A two-dimensional (2D) nanosheet of Si<sub>2</sub>AsP was studied in GGA-PBE (remark: doubtful), where its valence band maximum below the vacuum level equals 5.64 eV.